First-principles data

InAlSb (In fraction 0.1875)/InGaSb (In fraction 0.6875) interface, pseudomorphic on InAs₀.₁₈₇₅Sb₀.₈₁₂₅(001) / HSE06 with spin–orbit coupling (remark: a layer has next to no gap) / CBM of In₀.₆₈₇₅Ga₀.₃₁₂₅Sb relative to In₀.₁₈₇₅Al₀.₈₁₂₅Sb: -0.785 eV / VBM of In₀.₁₈₇₅Al₀.₈₁₂₅Sb relative to In₀.₆₈₇₅Ga₀.₃₁₂₅Sb: -0.252 eV / calculated bandgap of In₀.₁₈₇₅Al₀.₈₁₂₅Sb: 1.060 eV / calculated bandgap of In₀.₆₈₇₅Ga₀.₃₁₂₅Sb: 0.023 eV
Pb(111)–Ta₂O₅(100) interface / r²SCAN+rVV10 / interfacial distance: 2.77 angstrom
film of YScO₃(001) [Pnma] on Au(110) [Fm3̄m] / r²SCAN+rVV10 (remark: this method missed its lab check) / out-of-plane static dielectric constant of the film material (bulk value): 23.9 / bulk electronic dielectric constant of the film material normal to the interface: 4.44
P-4m2 AlInAs2(001) [zincblende (100)] on P4/nmm BiOF(001) / r²SCAN+rVV10 with HSE06 band edges / VBM of AlInAs₂ relative to BiOF: 3.25 eV
InGaP₂(110) contacted by PtSi / r²SCAN / interface energy E_int: 0.79 J m⁻²
InAs(001) contacted by Pt₂Si / r²SCAN with HSE06 band edges (remark: this method failed a lab check: a barrier's change between two contacts on one III–V crystal; this method failed a lab check: a barrier's change between two nitrides or other such compounds on Si or Ge) / n-type Schottky barrier: -0.20 eV / p-type Schottky barrier: 0.45 eV
film of HfZrO₄(102̄) [P2₁] on WC(112̄0) [P6̄m2] / r²SCAN+rVV10 (remark: this method missed its lab check) / total (electronic + ionic) out-of-plane dielectric constant of the film: 20.8
Nb₀.₆Hf₀.₄O₂.₃ gate dielectric on InGaAs₂ / r²SCAN with hybrid band edges (remark: a learned potential made the glass; this method failed its lab check) / CBM of Nb₀.₆Hf₀.₄O₂.₃ relative to InGaAs₂: 1.423 eV / VBM of InGaAs₂ relative to Nb₀.₆Hf₀.₄O₂.₃: 3.266 eV
film of Fe₂B(101) [I4/mcm] on NaBr(100) [Fm3̄m] / r²SCAN+rVV10 / shortest distance across the interface: 2.61 angstrom / interface dipole potential step ΔV: 1.02 eV
Fm-3m Co(100) on P21/c ZnAs2(100) / r²SCAN+rVV10 / shortest distance across the interface: 2.30 angstrom / interface dipole potential step ΔV: -0.12 eV
SrZr₀.₂₅Ti₀.₇₅O₃/Na₀.₅Ag₀.₅NbO₃ interface, pseudomorphic on NdGaO₃(001) / a dielectric-dependent hybrid with spin–orbit coupling / VBM of SrZr₀.₂₅Ti₀.₇₅O₃ relative to Na₀.₅Ag₀.₅NbO₃: -0.896 eV / calculated bandgap of SrZr₀.₂₅Ti₀.₇₅O₃: 3.825 eV / calculated bandgap of Na₀.₅Ag₀.₅NbO₃: 2.391 eV
film of BaNb₇O₉(001) [P4/mmm] on AgInO₂(011̄2) [R3̄m] / r²SCAN+rVV10 (remark: this method failed a lab check: work of separation) / ideal work of separation (W_sep): 1.05 J m⁻²
Fe₂O₃(011̄2) [R3̄c]/CuAlO₂(112̄0) [P6₃/mmc] junction / r²SCAN+rVV10 with HSE06 band edges / VBM of Fe₂O₃ relative to CuAlO₂: -1.01 eV / CBM of Fe₂O₃ relative to CuAlO₂: -1.07 eV
P63/mmc AuSn(10-11) on P4/nmm BaHfN2(001) / r²SCAN+rVV10 (remark: this method failed a lab check: work of separation) / ideal work of separation (W_sep): 1.34 J m⁻²
Ru(0001)–rutile-structured SiO₂(100) interface / r²SCAN+rVV10 (remark: this method failed a lab check: a work of adhesion's change between two substrates) / separation work: 0.43 J m⁻² / work of adhesion (capped at twice the metal surface energy): 0.43 J m⁻² / contact angle: 150 deg
Sb3Be on amorphous SiO2 / r²SCAN (remark: a learned potential made the glass) / Φ_m,eff: 3.985 eV / vacuum work function of the electrode cleaved from the insulator: 4.200 eV / work of separation W_sep without relaxation: 0.265 J m⁻²
Ti(0001)–AlN(112̄0) interface / r²SCAN+rVV10 (remark: this method failed its lab check) / separation work: 2.93 J m⁻² / work of adhesion (capped at twice the metal surface energy): 2.93 J m⁻² / contact angle: 77 deg
Au₂O₃(010) [Fdd2]/As₂Te₃(100) [C2/m] junction / r²SCAN+rVV10 with HSE06 band edges / VBM of Au₂O₃ relative to As₂Te₃: -1.36 eV / CBM of Au₂O₃ relative to As₂Te₃: 0.47 eV
GaN(0001̄) contacted by AuPb₂ / r²SCAN / interface energy E_int: 1.41 J m⁻²
TiAl(101) on HfO2(110) (polar orthorhombic hafnia structure) / r²SCAN+rVV10 with HSE06 band edges / n-type Schottky barrier: 1.86 eV
SiGe (Ge fraction 0.59375)/Si interface, pseudomorphic on Si(110) / HSE06 with spin–orbit coupling / CBM of Si relative to Si₀.₄₀₆₂₅Ge₀.₅₉₃₇₅: -0.136 eV / VBM of Si₀.₄₀₆₂₅Ge₀.₅₉₃₇₅ relative to Si: 0.643 eV / calculated bandgap of Si₀.₄₀₆₂₅Ge₀.₅₉₃₇₅: 0.616 eV / calculated bandgap of Si: 1.123 eV
interface between crystalline Ti₃HfC₄ and HfO₂, interfacial oxygen 4.5 nm⁻² / r²SCAN with HSE06 band edges (remark: a learned potential made the glass; doubtful) / p-type Schottky barrier: 4.315 eV
film of RbNdSe₂(101̄4) [R3̄m] on MoTe₂(0001) [P6₃/mmc] / r²SCAN+rVV10 / ideal work of separation (W_sep): 0.32 J m⁻² / shortest distance across the interface: 3.71 angstrom / interface dipole potential step ΔV: -0.28 eV
interface between crystalline Zr₃MoN₄ and ZrO₂, interfacial oxygen 4.5 nm⁻² / r²SCAN with HSE06 band edges (remark: a learned potential made the glass; doubtful) / p-type Schottky barrier: 3.583 eV